Computed values

| Crystal | Space group | Case | Theory | Remark | Result |
|---|---|---|---|---|---|
| Cd₂HgSTe₂ | I-4m2, #119 | - | r²SCAN | - | lowest zone-center optical phonon frequency (negative if imaginary) 20.40 cm^-1; average κL at 300 K 1.159 W/m·K; κL (⊥ c, 300 K) 1.326 W/m·K; isotopically pure lattice thermal conductivity κ_pure at 300 K, averaged over x, y and z 1.167 W/m·K |
| Fe2Mn5CoAl4 | I4mm | - | MACE-MPA-0 (machine-learned potential) | - | bulk elastic modulus 133 GPa |
| Pb₂Si₃Ge₃ | Cm, #8 | - | SG4 | doubtful: it includes the strain energy of another functional's geometry | E_f 0.28 eV/atom |
| gallium antimonide | - | - | PET-OMAD-S+D3(BJ) (machine-learned potential) | - | cell volume per atom 27.5 A^3/atom |
| Ga₃AlPSb₃ | Cm, #8 | - | sX-LDA | - | calculated Eg 0.49 eV |
| SrAg₂PbGe | Imm2, #44 | - | PBEsol | - | lowest zone-center optical phonon frequency (negative if imaginary) 56.93 cm^-1 |
| Cs₂O₈IBr | I-4m2, #119 | (001) in-plane biaxial strain of +1.5%, no out-of-plane cell relaxation | PBEsol | - | lowest zone-center optical phonon frequency (negative if imaginary) -37.38 cm^-1; average ε∞ 2.547; long-wavelength refractive index n∞ averaged over polarisation directions 1.596; linear birefringence (e-ray index minus o-ray index) -0.009 |
| Ba₃SrNb₂O₉ | P-3m1, #164 | under biaxial strain of +2.4% in the (0001) plane | LDA | - | total energy per atom referenced to zero strain 9.539 meV per atom; average of the two in-plane principal stresses (tension taken as positive) 4.236 GPa |
| Lu2Hf2O7 | C2/m | on the lattice of La2Hf2O7 | r²SCAN | without LO-TO splitting | highest-frequency Γ mode without LO–TO splitting 736 cm^-1 |
| Cu₂SiSe₃ | Imm2, #44 | lattice parameters set to Cu₂SiS₃ values | LDA | - | DOS within ~0.2 eV of EF 0.057 states/eV per atom |
| CsPb₂F₅ | I4/mmm, #139 | under uniaxial strain of -1.6% in the [100] direction | PBEsol | - | lowest zone-center optical phonon frequency (negative if imaginary) 47.12 cm^-1; average ε∞ 3.359; long-wavelength refractive index n∞ averaged over polarisation directions 1.833 |
| In₃GaGe₄O₁₄ | R-3m, #166 | - | r2SCAN+D3(BJ) | - | orientationally averaged effective hole mass (harmonic average) 2.300 m₀; maximum zone-centre phonon frequency ω_max of the modelled cell 849.3 cm^-1 |
| lithium aluminum selenide | P-3m1, #164 | - | PBEsol | - | long-wavelength refractive index n∞ averaged over polarisation directions 2.721; linear birefringence (e-ray index minus o-ray index) -0.211 |
| zinc telluride | - | under uniaxial strain of -1.2% in the [110] direction | PBEsol | - | total energy per atom referenced to zero strain 1.049 meV per atom; stress along the uniaxial loading direction (positive for tension) -0.807 GPa |
| CaAuAgGe₂ | F222, #22 | - | PBEsol | - | cell volume per atom 19.9 A^3/atom |
| Li₂MgZnAs₂ | P-4m2, #115 | 1/1 superlattice | PET-OMat-S (machine-learned potential) | - | E_f -0.62 eV/atom |
| ZrTi₂S₃H₃Br₃ | Cm, #8 | - | PBEsol+DMFT | - | calculated Eg 1.19 eV |
| MnNi | Pmmn, #59 | - | MEAM (force field) | - | maximum zone-centre phonon frequency ω_max of the modelled cell 274.1 cm^-1 |
| Ti3Fe2Zn | P4/mmm | - | rMS-RPBEl | - | cell volume per atom 13.7 A^3/atom |
| scandium tantalate | I4₁/a, #88 | - | PBE0 | - | calculated minimum direct band gap 6.634 eV |
| LaLu₅WO₁₂ | P1, #1 | - | r²SCAN | without LO-TO splitting | highest-frequency Γ mode without LO–TO splitting 797 cm^-1 |
| Na₃Li₃TePo₂ | Imm2, #44 | - | PBEsol | - | static dielectric constant ε0 9.2 |
| Cd₂Hg₂ZnS₅ | R3m, #160 | under biaxial strain of -0.75% in the (0001) plane | PBEsol | - | cell volume per atom 23.6 A^3/atom |
| nickel carbodiimide | R-3m, #166 | (0001) in-plane biaxial strain of -4.5%, no out-of-plane cell relaxation | HSE06 | - | net magnetic moment μ 0.00 μB/atom |